{"compound": "Ga2S2Te", "space_group": "I4_1md", "system": "+1.5% isotropic strain within the (110) plane", "method": "r2SCAN meta-GGA", "energy relative to the unstrained cell [meV/atom]": 2.064, "mean in-plane stress, positive in tension [GPa]": 0.829}
{"compound": "ScAuGe", "space_group": "F-43m", "system": "uniaxially strained by +0.8% along [111]", "method": "DFT-LDA", "energy relative to the unstrained cell [meV/atom]": 0.622, "uniaxial stress, positive in tension [GPa]": 1.310}
{"compound": "Te2Se", "space_group": "R3m", "system": "+2.4% biaxial strain in the (0001) plane, other dimensions held", "method": "rev-vdW-DF2", "energy relative to the unstrained cell [meV/atom]": 8.453, "mean in-plane stress, positive in tension [GPa]": 1.804}
{"compound": "In2Al2PAs3", "space_group": "P3m1", "system": "+2.4% isotropic strain within the (10-10) plane", "method": "DFT (PBEsol)", "energy relative to the unstrained cell [meV/atom]": 11.13, "mean in-plane stress, positive in tension [GPa]": 2.939}
{"compound": "TmBi2O4Br", "space_group": "P4/mmm", "system": "-1.5% biaxial strain in the (001) plane", "method": "PBEsol+U", "energy relative to the unstrained cell [meV/atom]": 5.331, "mean in-plane stress, positive in tension [GPa]": -3.602}
{"compound": "Ni3ZnC", "space_group": "Pm-3m", "system": "-0.8% biaxial strain in the (001) plane", "method": "CHGNet 0.3.0 (machine-learned potential)", "energy relative to the unstrained cell [meV/atom]": 1.191, "mean in-plane stress, positive in tension [GPa]": -2.182}
{"compound": "rhombohedral germanium monotelluride", "system": "uniaxially strained by +1% along [1-100]", "method": "MACE-MPA-0 (machine-learned potential)", "energy relative to the unstrained cell [meV/atom]": 0.389, "uniaxial stress, positive in tension [GPa]": 0.431}
{"compound": "tetragonal platinum monosulfide", "system": "-2.4% isotropic strain within the (110) plane", "method": "GFN1-xTB (tight binding)", "remark": "doubtful: it relaxed to a cell whose proportions differ from the given one's by over 8%", "energy relative to the unstrained cell [meV/atom]": 6.394, "mean in-plane stress, positive in tension [GPa]": -2.269}
{"compound": "RaSrSTe", "space_group": "R3m", "system": "+3% uniaxial strain along [0001], other dimensions held", "method": "MS-B86bl", "energy relative to the unstrained cell [meV/atom]": 5.557, "uniaxial stress, positive in tension [GPa]": 1.677}
{"compound": "SiGe7", "space_group": "P-4m2", "system": "uniaxially strained by -3% along [110]", "method": "r2SCAN meta-GGA", "energy relative to the unstrained cell [meV/atom]": 6.808, "uniaxial stress, positive in tension [GPa]": -3.169}
{"compound": "Ba2Pd2SiGe5", "space_group": "Amm2", "system": "+3.6% shear deformation between [010] and [100]", "method": "OFR2", "remark": "doubtful", "energy relative to the unstrained cell [meV/atom]": 1.950}
{"compound": "Sr3CaSe8", "space_group": "P2", "system": "uniaxial [001] strain of +2.4%, laterally clamped", "method": "DFT (PBEsol)", "energy relative to the unstrained cell [meV/atom]": 2.771, "uniaxial stress, positive in tension [GPa]": 1.337}
{"compound": "CsNdS2", "space_group": "P6_3/mmc", "system": "+3% isotropic strain within the (0001) plane", "method": "CHGNet 0.3.0 (machine-learned potential)", "energy relative to the unstrained cell [meV/atom]": 7.628, "mean in-plane stress, positive in tension [GPa]": 1.373}
{"compound": "potassium phosphide", "space_group": "P6_3/mmc", "system": "under biaxial strain of +3.6% in the (0001) plane, other dimensions fixed", "method": "vdW-DF-cx", "energy relative to the unstrained cell [meV/atom]": 10.80, "mean in-plane stress, positive in tension [GPa]": 1.270}
{"compound": "rhombohedral ScCuO2", "system": "+0.5% isotropic strain within the (11-20) plane", "method": "optB88-vdW", "energy relative to the unstrained cell [meV/atom]": 0.628, "mean in-plane stress, positive in tension [GPa]": 1.557}
{"compound": "2H-YCuO2", "system": "-0.8% isotropic strain within the (10-10) plane", "method": "r2SCAN meta-GGA", "energy relative to the unstrained cell [meV/atom]": 1.802, "mean in-plane stress, positive in tension [GPa]": -2.156}
{"compound": "BaLaAu2Sn2", "space_group": "P-3m1", "system": "uniaxially strained by +1.5% along [0001]", "method": "SevenNet-0 (machine-learned potential)", "energy relative to the unstrained cell [meV/atom]": 0.504, "uniaxial stress, positive in tension [GPa]": 0.363}
{"compound": "Ti2TaNbCu8", "space_group": "C2/m", "system": "-2% isotropic strain within the (010) plane", "method": "PET-OMAD-S (machine-learned potential)", "energy relative to the unstrained cell [meV/atom]": 11.48, "mean in-plane stress, positive in tension [GPa]": -7.177}
{"compound": "wurtzite cadmium(II) sulfide", "system": "uniaxially strained by -0.5% along [1-100]", "method": "Stillinger-Weber (force field)", "energy relative to the unstrained cell [meV/atom]": 0.204, "uniaxial stress, positive in tension [GPa]": -0.531}
{"compound": "In5AlP4Sb2", "space_group": "P3m1", "system": "+1.5% uniaxial strain along [1-100]", "method": "GAM", "energy relative to the unstrained cell [meV/atom]": 1.102, "uniaxial stress, positive in tension [GPa]": 0.945}
{"compound": "tetragonal SiS2", "space_group": "I-42d", "system": "-1.6% biaxial strain in the (110) plane", "method": "PET-OMAD-S+D3(BJ) (machine-learned potential)", "energy relative to the unstrained cell [meV/atom]": 2.197, "mean in-plane stress, positive in tension [GPa]": -1.089}
{"compound": "rock-salt tantalum monocarbide", "system": "-1.5% isotropic strain within the (110) plane", "method": "PET-OMat-S (machine-learned potential)", "energy relative to the unstrained cell [meV/atom]": 9.722, "mean in-plane stress, positive in tension [GPa]": -9.473}
{"compound": "Al6PAs2Sb3", "space_group": "P3m1", "system": "under biaxial strain of +1.5% in the (0001) plane, other dimensions fixed", "method": "r2SCAN meta-GGA", "energy relative to the unstrained cell [meV/atom]": 5.575, "mean in-plane stress, positive in tension [GPa]": 2.255}
{"compound": "Ba3Ti2O7", "space_group": "Fmm2", "system": "-2.25% uniaxial strain along [010]", "method": "rigid-ion Morse (force field)", "remark": "doubtful", "energy relative to the unstrained cell [meV/atom]": 3.172, "uniaxial stress, positive in tension [GPa]": -3.242}
{"compound": "bixbyite indium sesquioxide", "system": "under biaxial strain of +3% in the (111) plane, other dimensions fixed", "method": "PET-MAD-S 1.6+D3(BJ) (machine-learned potential)", "energy relative to the unstrained cell [meV/atom]": 25.27, "mean in-plane stress, positive in tension [GPa]": 9.641}
{"compound": "MnCo2Sn3", "space_group": "Cmmm", "system": "+2% isotropic strain within the (100) plane", "method": "r2SCAN meta-GGA", "remark": "doubtful: the cells may be in different spin or electronic states, so their differences needn't come from the stated change", "energy relative to the unstrained cell [meV/atom]": 1.547, "mean in-plane stress, positive in tension [GPa]": 0.312}
{"compound": "RbMgAgTe2", "space_group": "I-4m2", "system": "uniaxially strained by +0.5% along [001]", "method": "SCAN", "energy relative to the unstrained cell [meV/atom]": 0.045, "uniaxial stress, positive in tension [GPa]": 0.160}
{"compound": "TaPt2", "space_group": "Cmcm", "system": "-0.75% uniaxial strain along [100]", "method": "MACE-MPA-0 (machine-learned potential)", "energy relative to the unstrained cell [meV/atom]": 5.859, "uniaxial stress, positive in tension [GPa]": -3.515}
{"compound": "cadmium diarsenide", "space_group": "I4_122", "system": "uniaxial [001] strain of +1.6%, laterally clamped", "method": "DFT (PBEsol)", "energy relative to the unstrained cell [meV/atom]": 1.725, "uniaxial stress, positive in tension [GPa]": 1.387}
{"compound": "Be2Hg4TeSe5", "space_group": "Cm", "system": "-1.5% isotropic strain within the (001) plane", "method": "PET-OMAD-S+D3(BJ) (machine-learned potential)", "energy relative to the unstrained cell [meV/atom]": 3.646, "mean in-plane stress, positive in tension [GPa]": -1.655}
{"compound": "Bi3SbSe2Te4", "space_group": "R3m", "system": "uniaxially strained by -0.75% along [1-100]", "method": "r2SCAN+D3(BJ)", "energy relative to the unstrained cell [meV/atom]": 0.322, "uniaxial stress, positive in tension [GPa]": -0.423}
{"compound": "Ag2P2O7", "space_group": "C2/m", "system": "+1.12% shear deformation between [001] and [010]", "method": "MACE-MPA-0 (machine-learned potential)", "energy relative to the unstrained cell [meV/atom]": 0.156, "shear stress [GPa]": 0.325}